Within r2SCAN+rVV10, CdGaI3 (R-3) is found to have a density of 5.12 g/cm³, an energy above competing phases of 85 meV/atom and a cohesive energy of 2.24 eV/atom. AcF3 (Pmmn) was studied in r2SCAN meta-GGA, where its formation energy equals -4.5 eV/atom. KAlTe2 (I4/mcm) was studied in r2SCAN meta-GGA, where its calculated least direct gap equals 2.22 eV. Within r2SCAN meta-GGA, RhHg2 (Fm-3m) is found to have a magnetic moment of 0.0 μB/atom. Within PBEsol+U+V (U and V by linear response), FeSe (P4/nmm) (element: Fe) is found to have a largest moment of an atom by PBEsol+U+V of 3.34 μB. Within r2SCAN+rVV10, RhIrTe2 (P-3m1) is found to have a volume of 20 Å³/atom. Within r2SCAN meta-GGA, layered alpha-LiAlO2 (remark: without LO-TO splitting) is found to have a highest zone-center phonon of 731 cm-1. Within r2SCAN meta-GGA, ZnICl (Cmc21) is found to have a calculated band gap of 3.8 eV. Within DFT-LDA, K2ZnSiO4 (I-4) is found to have a density of 3.59 g/cm³. antifluorite K2PdCl6 was studied in r2SCAN+rVV10 with independent particles and r2SCAN+rVV10's gap, where its electronic permittivity by independent particles equals 5.03 and its spread of the onset of absorption between polarisations equals 0.00 eV. Within DFT (PBEsol), Mg3Pd4Sb4 (P-43m) (wavelength: 633, thickness: 10) is found to have a least plasma energy over polarisations of 5.40 eV, a width of the clear window above the lowest plasmon of 0.00 eV, a reflectance at 633 nm of 79 %, a plasmonic quality −ε1/ε2 at 633 nm of 2.61, a lightness L* of 73 and a redness a* of 36. Within r2SCAN+rVV10, LiCaYN2 (P3m1) is found to have a largest coupling of a longitudinal thickness vibration of 9.9 %, a largest longitudinal piezoelectric strain coefficient of 22.0 pC/N, a largest longitudinal piezoelectric stress coefficient of 1.31 C/m², a largest transverse coefficient e31,f of a clamped film of 1.83 C/m², a largest longitudinal piezoelectric voltage coefficient of 139.0 mV m/N and a largest harvesting figure e31,f²/ε of 20.0 GPa. NbSbSeS (P3m1) (wavelength: 633, thickness: 10) was studied in r2SCAN, from the optical spectrum, where its plasma energy of the free electrons equals 5.10 eV. Within HSE06 hybrid DFT, RbCd3V3O11 (P21/c) is found to have a calculated band gap of 4.6 eV. Within phonons at Γ and the response to a field (r2SCAN+rVV10), InGa2AsP2 (Imm2) (temperature: 300, carriers: holes, doping: 19) is found to have a static permittivity, as AMSET was given it of 12.6 and a polar phonon's effective energy of 40 meV. Within r2SCAN, quasi-harmonic to first order, TaNiSi (Pnma) is found to have a thermal expansion along a at 300 K by r2SCAN of 6.1 10⁻⁶/K, a thermal expansion along b at 300 K by r2SCAN of 9.2 10⁻⁶/K and a thermal expansion along c at 300 K by r2SCAN of 6.3 10⁻⁶/K.